Calculated properties

transition-state theory on rev-vdW-DF2//r²SCAN+rVV10 predicts that the reaction [C2H3O2]* + HfCp(OMe)3 → OMe* + [C2H3O2]Hf(C5H5)(OMe)2 (HfCp(OMe)3 = (cyclopentadienyl)trimethoxohafnium) at a full inhibitor layer of acetic acid (bound by AcOH + OH* → C2H3O2* + H2O; 3.4 per nm²) on OH-terminated amorphous SiO2 (4.1 OH nm⁻²) (10 Pa gas pressure, 1.45 nm² cell) (remark: not checked against measurements; one patch of a glass that a learned potential made; the slab has a lower form; with estimated vibrations) has a log10 of the net rate per site in s⁻¹ at 150 °C, for this reaction in the absence of competing ones of -8.2, a log10 of the net rate per site in s⁻¹ at 250 °C, for this reaction in the absence of competing ones of -7.7 and a log10 of the net rate per site in s⁻¹ at 350 °C, for this reaction in the absence of competing ones of -7.3.